r2SCAN+rVV10 predicts that a Ta atom (bonded to 5 Cl, and to O of the surface) of intact adsorbed TaCl5 on (0001)-oriented crystalline SiO₂ (α-quartz) with 9.7 geminal surface hydroxyls per nm² (coverage 0.70 per nm²) has a shortest bond length Ta-Cl of 2.26 Å, a longest bond length Ta-Cl of 2.38 Å, a bond length Ta-O (to the surface) of 2.28 Å and a height above the adsorbate-free surface's top heavy atom of 2.5 Å.